Task: estimate the r2SCAN+rVV10 result for Ca-doped tetragonal (P42/nmc) Hf0.75Zr0.25O2 with Ca on 3.12% of cation sites and compensating vacancies on 1.56% of O sites (fully relaxed, single Hf23Zr8CaO63 SQS).
Answer: effective coordination number of O 3.3 and mean bond length of O 2.144 Å

Task: estimate the r2SCAN+rVV10 result for HfO2 with the monoclinic P21/c structure and dual cation substitution by Y (6.25%) and W (3.12%) (fully relaxed, single Hf29Y2WO64 SQS).
Answer: effective coordination number of O 3.4 and mean bond length of O 2.125 Å

Q: What does r2SCAN+rVV10 give for Ti-doped t-Hf0.5Zr0.5O2 (P42/nmc, 12.5% Ti on cation sites) (film constrained in plane to the (001) net of the polar phase, biaxially strained by -2%, own lowest-energy orientation, alloy modeled by one Hf14Zr14Ti4O64 SQS) (remark: the tetragonal cell is distorted, and is tetragonal only on average)?
A: The effective coordination number of O is 3.1 and the mean bond length of O is 2.087 Å.

Task: estimate the r2SCAN+rVV10 result for HfO2 with the monoclinic P21/c structure and dual cation substitution by Si (6.25%) and Ti (6.25%) (fully relaxed, single Hf28Si2Ti2O64 SQS) (remark: a more distorted form of the stress-free monoclinic phase is lower).
Answer: effective coordination number of O 3.1 and mean bond length of O 2.068 Å